DFT results

Ni8P3 (space group R-3c) | DFT (r2SCAN) | crystallographic density D_x: 8.09 g/cm^3 | energy relative to competing phases: 2 meV/atom | cohesion energy: 4.77 eV/atom | DOS(E_F): 0.37 per eV per atom
alpha-Hg | r2SCAN+rVV10 | crystallographic density D_x: 13.37 g/cm^3 | cohesion energy: 0.74 eV/atom | DOS(E_F): 0.293 per eV per atom; vs measured: density = 14.26 g/cm³ (rhombohedral), cohesive energy = 62 kJ/mol (solid, sublimation energy)
K5Na3Ta3Nb5O24 (space group P1) | DFT (r2SCAN) | crystallographic density D_x: 5.42 g/cm^3 | energy relative to competing phases: 12 meV/atom | cohesion energy: 6.10 eV/atom
Co5Ga4Mn (space group R-3m, rhombohedral) | DFT (r2SCAN) | crystallographic density D_x: 8.94 g/cm^3 | energy relative to competing phases: 1 meV/atom | cohesion energy: 4.03 eV/atom | DOS(E_F): 0.58 per eV per atom
Na2NiO4Ti (space group P2/m, monoclinic) | r2SCAN+U | crystallographic density D_x: 4.30 g/cm^3 | energy relative to competing phases: 12 meV/atom; vs measured: Na2NiO4Ti (NaFeO2 type, R-3m): density = 4.29 g/cm³ (X-ray density)
Al3Ho2 (space group Fdd2, orthorhombic) | DFT (r2SCAN) | crystallographic density D_x: 6.19 g/cm^3 | energy relative to competing phases: 55 meV/atom | DOS(E_F): 0.72 per eV per atom
BrPSr2 (space group R-3m, rhombohedral) | r2SCAN+rVV10 | crystallographic density D_x: 3.78 g/cm^3 | energy relative to competing phases: -58 meV/atom | cohesion energy: 4.05 eV/atom
MoS10Ta4 (space group Cm, monoclinic) | r2SCAN+rVV10 | crystallographic density D_x: 6.56 g/cm^3 | energy relative to competing phases: -2 meV/atom | cohesion energy: 5.84 eV/atom | DOS(E_F): 0.23 per eV per atom
AsNaNb2O8 (space group P2_1/c, monoclinic) | DFT (r2SCAN) | crystallographic density D_x: 4.38 g/cm^3 | energy relative to competing phases: -10 meV/atom | cohesion energy: 5.69 eV/atom
MnO8Sn2Sr2 (space group C2/m, monoclinic) | r2SCAN+U | crystallographic density D_x: 5.44 g/cm^3 | energy relative to competing phases: 26 meV/atom
Al2Fe3Y (space group Cmmm, orthorhombic) | DFT (r2SCAN) | crystallographic density D_x: 5.37 g/cm^3 | energy relative to competing phases: 51 meV/atom | cohesion energy: 4.46 eV/atom | DOS(E_F): 0.53 per eV per atom
In2O5P (space group P-1, triclinic) | r2SCAN+rVV10 | crystallographic density D_x: 5.72 g/cm^3 | energy relative to competing phases: -22 meV/atom | cohesion energy: 5.04 eV/atom
CrNi24O72Sr23 (space group P1, triclinic) | r2SCAN+U | crystallographic density D_x: 5.32 g/cm^3 | energy relative to competing phases: 46 meV/atom
brannerite-type O6V2Zn | r2SCAN+U | crystallographic density D_x: 4.38 g/cm^3 | energy relative to competing phases: 5 meV/atom; vs measured: O6V2Zn (C2): density = 4350 kg/m³, or 4.35 g/cm³
GaSc6Si2 (space group Immm, orthorhombic) | DFT (r2SCAN) | crystallographic density D_x: 3.56 g/cm^3 | energy relative to competing phases: 36 meV/atom | cohesion energy: 4.66 eV/atom | DOS(E_F): 0.59 per eV per atom
RePt8Ga7Sn8 (space group F-43m), no spin | DFT (r2SCAN) | crystallographic density D_x: 11.10 g/cm^3 | cohesion energy: 4.56 eV/atom | DOS(E_F): 0.303 per eV per atom
Co2Mg3Y4 (space group P2/m, monoclinic) | r2SCAN+rVV10 | crystallographic density D_x: 4.20 g/cm^3 | energy relative to competing phases: 23 meV/atom | cohesion energy: 3.74 eV/atom | DOS(E_F): 0.71 per eV per atom
As2GdPa (space group P4/mmm, tetragonal) | DFT (r2SCAN) | crystallographic density D_x: 8.94 g/cm^3 | energy relative to competing phases: 3 meV/atom | cohesion energy: 5.51 eV/atom | DOS(E_F): 0.62 per eV per atom
Mg2Pd5Sn (space group Pbam, orthorhombic) | DFT (r2SCAN) | crystallographic density D_x: 9.19 g/cm^3 | energy relative to competing phases: -61 meV/atom | cohesion energy: 4.07 eV/atom | DOS(E_F): 0.20 per eV per atom
AlCa2Pd3 (space group R-3m, rhombohedral) | r2SCAN+rVV10 | crystallographic density D_x: 6.34 g/cm^3 | energy relative to competing phases: -38 meV/atom | cohesion energy: 4.39 eV/atom | DOS(E_F): 0.41 per eV per atom
Al3TaTi4 (space group I4/mcm, tetragonal) | DFT (r2SCAN) | crystallographic density D_x: 5.55 g/cm^3 | energy relative to competing phases: 55 meV/atom | cohesion energy: 5.00 eV/atom | DOS(E_F): 0.66 per eV per atom
CoGeSc (space group P-62m, hexagonal) | DFT (r2SCAN) | crystallographic density D_x: 6.26 g/cm^3 | energy relative to competing phases: 19 meV/atom | cohesion energy: 4.87 eV/atom | DOS(E_F): 0.26 per eV per atom
Ag2HgSeSiTe3 (space group Cm, monoclinic) | r2SCAN+rVV10 | crystallographic density D_x: 6.42 g/cm^3 | energy relative to competing phases: 45 meV/atom | cohesion energy: 2.91 eV/atom
Au3Cr (space group Pm-3m, cubic) | DFT (r2SCAN) | crystallographic density D_x: 15.58 g/cm^3 | energy relative to competing phases: 31 meV/atom | cohesion energy: 3.47 eV/atom | DOS(E_F): 0.31 per eV per atom
FeGa2O12P3 (space group C2, monoclinic) | r2SCAN+U | crystallographic density D_x: 3.37 g/cm^3 | energy relative to competing phases: 6 meV/atom
Cl6Rh2Se9 (space group I4_1/a, tetragonal) | r2SCAN+rVV10 | crystallographic density D_x: 4.27 g/cm^3 | energy relative to competing phases: -8 meV/atom | cohesion energy: 3.06 eV/atom
Co3Pd2 (space group I4/mmm, tetragonal) | DFT (r2SCAN) | crystallographic density D_x: 10.21 g/cm^3 | energy relative to competing phases: 32 meV/atom | cohesion energy: 4.46 eV/atom | DOS(E_F): 0.95 per eV per atom
Au2Br11Cs3 (space group P2_1/c, monoclinic) | r2SCAN+rVV10 | crystallographic density D_x: 5.01 g/cm^3 | energy relative to competing phases: -7 meV/atom | cohesion energy: 2.59 eV/atom
F48Na8Ni8SbTl7 (space group P3, trigonal) | hybrid DFT (HSE06) | crystallographic density D_x: 5.02 g/cm^3 | energy relative to competing phases: 49 meV/atom
BaLa4O6 (space group Cmcm) | DFT (r2SCAN) | crystallographic density D_x: 6.65 g/cm^3 | energy relative to competing phases: 106 meV/atom | cohesion energy: 6.41 eV/atom | DOS(E_F): 0.23 per eV per atom
CaYBiSe4 (space group P2/m) | r2SCAN+rVV10 | crystallographic density D_x: 5.47 g/cm^3 | energy relative to competing phases: 26 meV/atom | cohesion energy: 4.43 eV/atom
Mg3ZnSe4 (space group I-42m) | r2SCAN+rVV10 | crystallographic density D_x: 3.75 g/cm^3 | cohesion energy: 3.53 eV/atom